{"compound": "gas-phase reaction TiEtCl3 → TiEtCl2 + Cl", "method": "r²SCAN-D4//PBE0-D3(BJ)", "ΔH_diss(298 K) of the bond [kJ mol⁻¹]": 434.8}
{"compound": "an isolated pair of neutral La and Ir atoms", "system": "lowest electronic state found, the interaction energy over the bare nuclei's repulsion", "method": "scalar-relativistic r²SCAN", "remark": "not checked against measurements; r2SCAN's free La atom has a configuration that isn't the lowest in ωB97M-V; lacks spin-orbit coupling, which matters here", "interatomic screening function at 1.8 Å separation": -6.7e-05, "interatomic screening function at 2 Å separation": -0.000201}